First-principles data

1. bare TiN(100) vs. a-HfO2, σ(OH) = 6.7 nm⁻², initial uptake of MoO2Cl2 after the inhibitor pyridine (100 Pa; a layer with a one-molecule gap in each cell wherever it stays), precursor supplied at 10 Pa: transition-state theory on r²SCAN+rVV10 (no better than guessing on published processes) (remark: this method missed its lab check on sticking probabilities; first steps on ideal surfaces, not a film's selectivity; one patch of a glass that a learned potential made; the limits are for a further step that takes 1 s or no time; this approach missed its lab check on selectivity; uptake on TiN(100) is rough) lower limit of log10 of the uptake rate on TiN(100) over that on HfO2 (400 °C) -3.2, lower limit of log10 of the uptake rate on TiN(100) over that on HfO2 (550 °C) -5.9, upper limit of log10 of the uptake rate on TiN(100) over that on HfO2 (400 °C) 0.0, upper limit of log10 of the uptake rate on TiN(100) over that on HfO2 (550 °C) 0.0